First-principles data

Within r2SCAN, LaO₆RuSrZn(100) in Pc (remark: may be polar) is found to have a specific surface energy of 1.3 J m⁻². Mg₂Mo₃O₈ (magnesium molybdenum oxide) in P6₃mc was studied in r²SCAN+U, where its r2SCAN+U BTE 4ph share of heat-carrying phonon scattering at room temperature equals 2.0 %. half-Heusler PtSnZr was studied in r2SCAN, where its phononic thermal conductivity κph parallel to the crystallographic a axis at room temperature from the BTE at the r2SCAN level equals 16.51 W/(m K), its BTE-calculated b-direction phonon thermal conductivity κph at room temperature in r2SCAN equals 16.51 W/(m K), its r2SCAN BTE lattice thermal conductivity along c at room temperature equals 16.51 W/(m K), its phonon mean free path at 50% cumulative lattice thermal conductivity at room temperature (BTE, r2SCAN) equals 61.8 nm, its isotopically pure average lattice thermal conductivity at room temperature (r2SCAN, BTE) equals 17.39 W/(m K) and its r2SCAN four-phonon scattering fraction for heat-carrying modes at room temperature equals 5.24 %. Within TASK, AgTaWO6 in R3 is found to have a computed offset of the lowest direct gap above the band gap from the TASK meta-GGA of 0.04 eV.